First-principles data

compound; symmetry; case; theory; remark; result
TiWTaC3; Pm; -; GGA-PBEsol; -; density of states within about 0.4 eV of the Fermi energy 0.366 states/eV per atom
Ti6Ir7Al16; Fm-3m; -; LDA; doubtful; density of states within about 0.4 eV of the Fermi energy 0.471 states/eV per atom
HfMoC; P31m; -; GGA-PBE; -; density of states within about 0.4 eV of the Fermi energy 0.520 states/eV per atom
Ti2ZnSn; Pmmm; neutral Ti vacancy defect, 32-atom cell; r²SCAN; -; density of states within about 0.4 eV of the Fermi energy 0.725 states/eV per atom
NaCuAs; P63/mmc; neutral As vacancy defect, 24-atom cell; GGA-PBE; doubtful; density of states within about 0.4 eV of the Fermi energy 0.508 states/eV per atom
Ag6AlSn; Pmm2; Cd substituting for Ag (site 4 of 4), 1 in 24; GGA-PBEsol; -; density of states within about 0.4 eV of the Fermi energy 0.282 states/eV per atom
HfZr3N4; Pm-3m; -; r²SCAN; -; "density of states within about 0.4 eV of the Fermi energy 0.320 states/eV per atom; G_H 160.4 GPa; Hill Young's modulus E_H 401.9 GPa; energy of mixing ΔE_mix (reference states: ZrN and HfN, both in space group Fm-3m) 3.274 meV/atom; Hill-averaged Poisson ratio 0.253; longitudinal acoustic velocity (polycrystalline average) 7.402 km s⁻¹"
Ti2NbAl3; P-3m1; Al-site Ge (11-fold site), 1 in 18; GGA-PBEsol; -; density of states within about 0.4 eV of the Fermi energy 0.669 states/eV per atom
Hf2CSn MAX phase; -; C-site B, 1 in 8; GGA-PBE; doubtful; density of states within about 0.4 eV of the Fermi energy 0.318 states/eV per atom
WRuAl; P-62m; -; GGA-PBEsol; -; density of states within about 0.4 eV of the Fermi energy 0.729 states/eV per atom
HfZr2Ti2N5; Cm; neutral Ti vacancy defect (site 1 of 2), 30-atom cell; GGA-PBEsol; -; density of states within about 0.4 eV of the Fermi energy 0.276 states/eV per atom
Cu3SbSe4; I-42m; -; LDA; -; density of states within about 0.4 eV of the Fermi energy 0.387 states/eV per atom